{"compound": "rocksalt ScN", "space_group": "Fm-3m, No. 225", "method": "AM05", "mean density of states in a window of roughly ±0.2 eV centred on EF [states/eV per atom]": 0.032}
{"compound": "PdRh", "system": "(110) thin film, ~8 Å slab cut parallel to {100} of the cubic parent structure, with Fe occupying the outermost Pd sites", "method": "PBEsol", "mean density of states in a window of roughly ±0.2 eV centred on EF [states/eV per atom]": 1.370, "degree of spin polarisation around EF [%]": 17.08, "maximum site-projected spin moment [μ_B]": 3.108}
{"compound": "alpha-ThSi2-type SrSi2", "system": "(110) surface plane, slab thickness = 4.7 Å", "method": "PBE+D4", "mean density of states in a window of roughly ±0.2 eV centred on EF [states/eV per atom]": 0.356}
{"compound": "Ag", "space_group": "R-3m, No. 166", "system": "(11-20) surface plane, slab thickness = 7.1 Å", "method": "SCC-DFTB (tight binding)", "mean density of states in a window of roughly ±0.2 eV centred on EF [states/eV per atom]": 0.384}
{"compound": "CuIr", "space_group": "P-6m2, No. 187", "system": "(11-20) surface plane, slab thickness = 8.0 Å", "method": "WC", "mean density of states in a window of roughly ±0.2 eV centred on EF [states/eV per atom]": 1.056}
{"compound": "fluorite-type CuAl2", "system": "(110) surface plane, slab thickness = 6.1 Å", "method": "PBEsol", "remark": "doubtful", "mean density of states in a window of roughly ±0.2 eV centred on EF [states/eV per atom]": 0.412}
{"compound": "CuTi2", "space_group": "I4/mmm, No. 139", "system": "(100) surface plane, slab thickness = 5.8 Å", "method": "PBEsol", "mean density of states in a window of roughly ±0.2 eV centred on EF [states/eV per atom]": 1.308}
{"compound": "PbSc3", "space_group": "I4/mmm, No. 139", "system": "(100) surface plane, slab thickness = 6.5 Å", "method": "r2SCAN", "mean density of states in a window of roughly ±0.2 eV centred on EF [states/eV per atom]": 1.458}
{"compound": "C54 TiSi2", "system": "(001) surface plane, slab thickness = 10.6 Å", "method": "LDA", "mean density of states in a window of roughly ±0.2 eV centred on EF [states/eV per atom]": 0.564}
{"compound": "CuW", "space_group": "P4/nmm, No. 129", "system": "(100) surface plane, slab thickness = 9.5 Å", "method": "PBEsol", "mean density of states in a window of roughly ±0.2 eV centred on EF [states/eV per atom]": 0.585}
{"compound": "NbScSe4", "space_group": "P2/m, No. 10", "method": "PBE+D3(BJ)", "mean density of states in a window of roughly ±0.2 eV centred on EF [states/eV per atom]": 0.214}
{"compound": "BiIn", "space_group": "P4/nmm, No. 129", "system": "(100) surface plane, slab thickness = 12.2 Å", "method": "LDA", "remark": "doubtful", "mean density of states in a window of roughly ±0.2 eV centred on EF [states/eV per atom]": 0.458}
{"compound": "TaNbAsP", "space_group": "Imm2", "system": "(010) surface, 6.8 Å film", "method": "PBEsol", "remark": "doubtful", "mean density of states in a window of roughly ±0.2 eV centred on EF [states/eV per atom]": 0.465}
{"compound": "C14 Laves phase Mg2Ba", "system": "(10-10) surface plane, slab thickness = 11.2 Å", "method": "AM05", "mean density of states in a window of roughly ±0.2 eV centred on EF [states/eV per atom]": 0.840}
{"compound": "Bi2ZrCa", "space_group": "R-3m, No. 166", "system": "(11-20) surface plane, slab thickness = 6.5 Å", "method": "PBE", "mean density of states in a window of roughly ±0.2 eV centred on EF [states/eV per atom]": 0.918}
{"compound": "PdPtSi2", "space_group": "P21/m, No. 11", "method": "r2SCAN", "mean density of states in a window of roughly ±0.2 eV centred on EF [states/eV per atom]": 0.232}
{"compound": "PtAu", "space_group": "P4/mmm, No. 123", "system": "(110) surface plane, slab thickness = 9.9 Å", "method": "PBEsol", "mean density of states in a window of roughly ±0.2 eV centred on EF [states/eV per atom]": 0.884}
{"compound": "L10 NiPt", "space_group": "P4/mmm, No. 123", "system": "(110) surface plane, slab thickness = 9.5 Å", "method": "PBEsol", "mean density of states in a window of roughly ±0.2 eV centred on EF [states/eV per atom]": 2.189}
{"compound": "PdIr4", "space_group": "C2/m, No. 12", "method": "PBE", "mean density of states in a window of roughly ±0.2 eV centred on EF [states/eV per atom]": 1.167}
{"compound": "umangite (Cu3Se2)", "system": "(100) surface plane, slab thickness = 9.6 Å", "method": "PBE", "mean density of states in a window of roughly ±0.2 eV centred on EF [states/eV per atom]": 0.728}
{"compound": "CdPtY", "system": "(110) thin film, ca. 8 Å thick", "method": "optB88-vdW", "mean density of states in a window of roughly ±0.2 eV centred on EF [states/eV per atom]": 0.632}
{"compound": "Ag5Mg2", "space_group": "C2/m, No. 12", "method": "PBE", "mean density of states in a window of roughly ±0.2 eV centred on EF [states/eV per atom]": 0.268}
{"compound": "Al", "system": "(311) thin film, ca. 11 Å thick", "method": "MS2", "mean density of states in a window of roughly ±0.2 eV centred on EF [states/eV per atom]": 0.413}
{"compound": "Sn2SiC", "space_group": "R3m, No. 160", "method": "LDA", "mean density of states in a window of roughly ±0.2 eV centred on EF [states/eV per atom]": 0.218, "Fermi-surface average of vF [10⁵ m/s]": 3.797}